| Compound | Space group | Method | Birefringence | Refractive index |
|---|---|---|---|---|
| CsGaSe₂-mC16 | - | r2SCAN, of the electrons alone, at long wavelengths | 0.251 | 2.044 |
| Cs2KBiCl6 | Fm-3m | r2SCAN, of the electrons alone | 0.000 | 1.662 |
| LaBi₂O₄I | P4/mmm | r2SCAN, of the electrons alone | 0.251 | 2.476 |
| LaO(IO3) | Pca21 | r2SCAN, of the electrons alone, at long wavelengths | 0.096 | 2.054 |